Computed values

Y5Zr3N8 (R-3m, #166), Se interstitial (Se(i)) by DFT (r2SCAN) => M_tot(host cell + one Se atom) − M_tot(host cell) 0.00 Bohr magnetons
HfTa2N (P4/nmm), interstitial Se by DFT (r2SCAN) => M_tot(host cell + one Se atom) − M_tot(host cell) 0.00 Bohr magnetons
Hf5CN4 (R-3m, #166), Se interstitial (Se(i)) by DFT (r2SCAN) => M_tot(host cell + one Se atom) − M_tot(host cell) 0.00 Bohr magnetons
Mn3CoSi4 (R3), interstitial Se by DFT (r2SCAN) => M_tot(host cell + one Se atom) − M_tot(host cell) -4.33 Bohr magnetons
Sc4HfN5 (Immm, #71), Se interstitial (Se(i)) by DFT (r2SCAN) => M_tot(host cell + one Se atom) − M_tot(host cell) 0.00 Bohr magnetons